Simulation summary

Within r²SCAN with spin–orbit coupling, K₂VOF₅ (Cm) is found to have a spin splitting of the valence band of 3 meV and an energy separation of the spin-split conduction bands of 1 meV.

the rubidium lithium zinc hydride RbLiZnH₄ (P2₁/m) was studied in r²SCAN with spin–orbit coupling, where its spin splitting of the valence band equals 0.00 meV, its linear spin-splitting coefficient for holes equals 0.00 eV Å, its energy separation of the spin-split conduction bands equals 0.00 meV and its coefficient α of the linear-in-k spin splitting in the conduction band equals 0.00 eV Å.

Within r²SCAN with spin–orbit coupling, the cesium copper selenide CsCuSe₄ (P2₁2₁2₁) is found to have a spin splitting of the valence band of 29 meV and an energy separation of the spin-split conduction bands of 0.00 meV.

Within r²SCAN with spin–orbit coupling, HgCdPCl₂ (C2/m) is found to have a spin splitting of the valence band of 0.00 meV, a linear spin-splitting coefficient for holes of 0.00 eV Å, an energy separation of the spin-split conduction bands of 0.00 meV and a coefficient α of the linear-in-k spin splitting in the conduction band of 0.00 eV Å.

the rubidium cadmium fluoride Rb₆CdF₈ (Fm-3m) was studied in r²SCAN with spin–orbit coupling, where its spin splitting of the valence band equals 0.00 meV, its linear spin-splitting coefficient for holes equals 0.00 eV Å, its energy separation of the spin-split conduction bands equals 0.00 meV and its coefficient α of the linear-in-k spin splitting in the conduction band equals 0.00 eV Å.

Within r²SCAN with spin–orbit coupling, NaCa2RhO4 (Cmmm) is found to have a spin splitting of the valence band of 0.00 meV, a linear spin-splitting coefficient for holes of 0.00 eV Å, an energy separation of the spin-split conduction bands of 0.00 meV and a coefficient α of the linear-in-k spin splitting in the conduction band of 0.00 eV Å.

Within r²SCAN with spin–orbit coupling, C₂₈H₂₈Cu₂I₂N₆S₂ (P-1) is found to have a spin splitting of the valence band of 0.00 meV, a linear spin-splitting coefficient for holes of 0.00 eV Å, an energy separation of the spin-split conduction bands of 0.00 meV and a coefficient α of the linear-in-k spin splitting in the conduction band of 0.00 eV Å.

the gallium zirconium chloride Ga₃ZrCl₇ (Cm) was studied in r²SCAN with spin–orbit coupling, where its spin splitting of the valence band equals 0.00 meV, its energy separation of the spin-split conduction bands equals 29 meV and its coefficient α of the linear-in-k spin splitting in the conduction band equals 0.17 eV Å.

Cs2Rb3KCl6 (C2/m) was studied in r²SCAN with spin–orbit coupling, where its spin splitting of the valence band equals 0.00 meV, its linear spin-splitting coefficient for holes equals 0.00 eV Å, its energy separation of the spin-split conduction bands equals 0.00 meV and its coefficient α of the linear-in-k spin splitting in the conduction band equals 0.00 eV Å.

CsAuF6 (R-3) was studied in r²SCAN with spin–orbit coupling, where its spin splitting of the valence band equals 0.00 meV, its linear spin-splitting coefficient for holes equals 0.00 eV Å, its energy separation of the spin-split conduction bands equals 0.00 meV and its coefficient α of the linear-in-k spin splitting in the conduction band equals 0.00 eV Å.

the strontium magnesium titanium nitride SrMg₃TiN₄ (Cm) was studied in r²SCAN with spin–orbit coupling, where its spin splitting of the valence band equals 2 meV and its energy separation of the spin-split conduction bands equals 19 meV.

the calcium beryllium phosphide CaBe₂P₂ (P-3m1) was studied in r²SCAN with spin–orbit coupling, where its spin splitting of the valence band equals 0.00 meV, its linear spin-splitting coefficient for holes equals 0.00 eV Å, its energy separation of the spin-split conduction bands equals 0.00 meV and its coefficient α of the linear-in-k spin splitting in the conduction band equals 0.00 eV Å.

C₅H₁₃NO (P2₁2₁2₁) was studied in r²SCAN with spin–orbit coupling, where its spin splitting of the valence band equals 1 meV and its energy separation of the spin-split conduction bands equals 0.00 meV.

CsGeF₅ (Imma) was studied in r²SCAN with spin–orbit coupling, where its spin splitting of the valence band equals 0.00 meV, its linear spin-splitting coefficient for holes equals 0.00 eV Å, its energy separation of the spin-split conduction bands equals 0.00 meV and its coefficient α of the linear-in-k spin splitting in the conduction band equals 0.00 eV Å.

LaBiO₂Se (P2₁/m) was studied in r²SCAN with spin–orbit coupling, where its spin splitting of the valence band equals 0.00 meV, its linear spin-splitting coefficient for holes equals 0.00 eV Å, its energy separation of the spin-split conduction bands equals 0.00 meV and its coefficient α of the linear-in-k spin splitting in the conduction band equals 0.00 eV Å.

Within r²SCAN with spin–orbit coupling, the sodium strontium cerium telluride Na₂SrCeTe₄ (P2/m) is found to have a spin splitting of the valence band of 0.00 meV, a linear spin-splitting coefficient for holes of 0.00 eV Å, an energy separation of the spin-split conduction bands of 0.00 meV and a coefficient α of the linear-in-k spin splitting in the conduction band of 0.00 eV Å.

KCdICl₂ (Cmcm) was studied in r²SCAN with spin–orbit coupling, where its spin splitting of the valence band equals 0.00 meV, its linear spin-splitting coefficient for holes equals 0.00 eV Å, its energy separation of the spin-split conduction bands equals 0.00 meV and its coefficient α of the linear-in-k spin splitting in the conduction band equals 0.00 eV Å.

the rubidium mercury thallium telluride RbHgTlTe (F-43m) was studied in r²SCAN with spin–orbit coupling, where its spin splitting of the valence band equals 320 meV and its energy separation of the spin-split conduction bands equals 460 meV.

Within r²SCAN with spin–orbit coupling, C₅H₈N₄O₆ (P-1) is found to have a spin splitting of the valence band of 0.00 meV, a linear spin-splitting coefficient for holes of 0.00 eV Å, an energy separation of the spin-split conduction bands of 0.00 meV and a coefficient α of the linear-in-k spin splitting in the conduction band of 0.00 eV Å.

Within r²SCAN with spin–orbit coupling, HI₃O₈ (P2₁/c) is found to have a spin splitting of the valence band of 0.00 meV, a linear spin-splitting coefficient for holes of 0.00 eV Å, an energy separation of the spin-split conduction bands of 0.00 meV and a coefficient α of the linear-in-k spin splitting in the conduction band of 0.00 eV Å.

Within r²SCAN with spin–orbit coupling, Ta3TeIBr6 (P3m1) is found to have a spin splitting of the valence band of 27 meV, a linear spin-splitting coefficient for holes of 0.13 eV Å, an energy separation of the spin-split conduction bands of 19 meV and a coefficient α of the linear-in-k spin splitting in the conduction band of 0.12 eV Å.

Within r²SCAN with spin–orbit coupling, Bi₆MgO₈(SO₄)₂ (C2) is found to have a spin splitting of the valence band of 2 meV, an energy separation of the spin-split conduction bands of 88 meV and a coefficient α of the linear-in-k spin splitting in the conduction band of 0.34 eV Å.

C₁₈H₁₆Cl₂N₂O₂ (P-1) was studied in r²SCAN with spin–orbit coupling, where its spin splitting of the valence band equals 0.00 meV, its linear spin-splitting coefficient for holes equals 0.00 eV Å, its energy separation of the spin-split conduction bands equals 0.00 meV and its coefficient α of the linear-in-k spin splitting in the conduction band equals 0.00 eV Å.

the sodium strontium rhodium hydride NaSrRhH₆ (F-43m) was studied in r²SCAN with spin–orbit coupling, where its spin splitting of the valence band equals 6 meV and its energy separation of the spin-split conduction bands equals 0.00 meV.

Cs2SBr4 (I4/mmm) was studied in r²SCAN with spin–orbit coupling, where its spin splitting of the valence band equals 0.00 meV, its linear spin-splitting coefficient for holes equals 0.00 eV Å, its energy separation of the spin-split conduction bands equals 0.00 meV and its coefficient α of the linear-in-k spin splitting in the conduction band equals 0.00 eV Å.

C₂₁H₁₅FO₂ (P2₁) was studied in r²SCAN with spin–orbit coupling, where its spin splitting of the valence band equals 1 meV and its energy separation of the spin-split conduction bands equals 0.00 meV.

KGeClF₂ (P2₁/m) was studied in r²SCAN with spin–orbit coupling, where its spin splitting of the valence band equals 0.00 meV, its linear spin-splitting coefficient for holes equals 0.00 eV Å, its energy separation of the spin-split conduction bands equals 0.00 meV and its coefficient α of the linear-in-k spin splitting in the conduction band equals 0.00 eV Å.

Within r²SCAN with spin–orbit coupling, C₁₂H₁₀HgSe₂ (P2₁/c) is found to have a spin splitting of the valence band of 0.00 meV, a linear spin-splitting coefficient for holes of 0.00 eV Å, an energy separation of the spin-split conduction bands of 0.00 meV and a coefficient α of the linear-in-k spin splitting in the conduction band of 0.00 eV Å.

Within r²SCAN with spin–orbit coupling, AgNbO(SeO₃)₂ (Cmcm) is found to have a spin splitting of the valence band of 0.00 meV, a linear spin-splitting coefficient for holes of 0.00 eV Å, an energy separation of the spin-split conduction bands of 0.00 meV and a coefficient α of the linear-in-k spin splitting in the conduction band of 0.00 eV Å.

KNaTeO₃·3H₂O (P31c) was studied in r²SCAN with spin–orbit coupling, where its spin splitting of the valence band equals 0.00 meV, its energy separation of the spin-split conduction bands equals 20 meV and its coefficient α of the linear-in-k spin splitting in the conduction band equals 0.22 eV Å.

the rubidium lanthanum scandium selenide Rb₂LaScSe₄ (P2/m) was studied in r²SCAN with spin–orbit coupling, where its spin splitting of the valence band equals 0.00 meV, its linear spin-splitting coefficient for holes equals 0.00 eV Å, its energy separation of the spin-split conduction bands equals 0.00 meV and its coefficient α of the linear-in-k spin splitting in the conduction band equals 0.00 eV Å.

Within r²SCAN with spin–orbit coupling, SrCaMgSbAs (Cmc21) is found to have a spin splitting of the valence band of 18 meV, a linear spin-splitting coefficient for holes of 0.46 eV Å, an energy separation of the spin-split conduction bands of 0.00 meV and a coefficient α of the linear-in-k spin splitting in the conduction band of 0.05 eV Å.